r²SCAN run on Cu2Al3 (P-3m1), freestanding [0001]-oriented nanowire, 0.61 nm in diameter,, 10 atoms/cell, cell formula Al6Cu4 finished: bond deficit of the ideal cut normalised to the bulk bond count (r_cut = 3 Å) = 43 %, ratio of undercoordinated to total atoms N_uc/N_tot for the ideal bulk truncation = 100 %
r²SCAN run on AuAl2 (Fm-3m), freestanding [100]-oriented nanowire, 0.48 nm in diameter,, 6 atoms/cell, cell formula Al4Au2 finished: bond deficit of the ideal cut normalised to the bulk bond count (r_cut = 3.12 Å) = 50 %, ratio of undercoordinated to total atoms N_uc/N_tot for the ideal bulk truncation = 100 %
r²SCAN run on Al3Ti (I4/mmm), free-standing 1.29 nm diameter [100] nanowire, D022 structure, 32 atoms per repeat, as Al24Ti8 finished: bond deficit of the ideal cut normalised to the bulk bond count (r_cut = 3.24 Å) = 22 %, ratio of undercoordinated to total atoms N_uc/N_tot for the ideal bulk truncation = 62 %
r²SCAN run on Pd2Al3 (P-3m1), freestanding [2-1-10]-oriented nanowire, 0.76 nm in diameter,, 12 atoms/cell, cell formula Al7Pd5 finished: bond deficit of the ideal cut normalised to the bulk bond count (r_cut = 3.08 Å) = 33 %, ratio of undercoordinated to total atoms N_uc/N_tot for the ideal bulk truncation = 83 %
r²SCAN run on TiAl (P4/mmm), freestanding [001]-oriented nanowire, 1.27 nm in diameter,, 4-atom-cell indexing, 32-atom axial period of stoichiometry Al16Ti16 finished: bond deficit of the ideal cut normalised to the bulk bond count (r_cut = 3.37 Å) = 22 %, ratio of undercoordinated to total atoms N_uc/N_tot for the ideal bulk truncation = 62 %